Calculations on Fe2BiAsO6 (space group R3) (+2% biaxial strain in the (0001) plane) with DFT-PBEsol yield a density of states within about 0.2 eV of the Fermi energy of 0.426 states/eV per atom, a spin polarization P close to the Fermi level of -99.64 %, a maximum spin magnetic moment on a single atom of 3.534 μ_B and a ⟨σ∥⟩ (tension positive) of 5.232 GPa. Calculations on Ag2CuSn (space group Pmm2) (-1% [001] uniaxial strain) with DFT-r2SCAN yield a density of states within about 0.2 eV of the Fermi energy of 0.253 states/eV per atom, a strain energy Es of 0.419 meV per atom and a longitudinal stress in uniaxial tension (+) or compression (−) of -0.712 GPa. With DFT-PBEsol, we obtain for NiTaNbMo3 (space group Cmm2) a density of states within about 0.2 eV of the Fermi energy of 0.763 states/eV per atom. With DFT-PBE, we obtain for TiVO4 (space group Cmmm) (uniaxially strained by -3% along [010], zero transverse strain) a density of states within about 0.2 eV of the Fermi energy of 0.531 states/eV per atom, a spin polarization P close to the Fermi level of 99.76 %, a maximum spin magnetic moment on a single atom of 0.946 μ_B and a longitudinal stress in uniaxial tension (+) or compression (−) of -14.53 GPa. With AM05, we obtain for Mn2SbCl (space group P3m1) (cell parameters taken from Mn2AsCl) a density of states within about 0.2 eV of the Fermi energy of 1.191 states/eV per atom, a ⟨vF⟩ of 1.241 10⁵ m/s, a spin polarization P close to the Fermi level of -56.11 % and a maximum spin magnetic moment on a single atom of 3.846 μ_B. With MS2, we obtain for Ni3PtSi4 (space group Pm) a density of states within about 0.2 eV of the Fermi energy of 0.281 states/eV per atom. Calculations on Ti3VSi2Ge2 (space group Pmmm) with DFT-r2SCAN yield a density of states within about 0.2 eV of the Fermi energy of 0.583 states/eV per atom. Calculations on SbBN2 (space group Pmma) with rev-vdW-DF2 yield a density of states within about 0.2 eV of the Fermi energy of 0.459 states/eV per atom.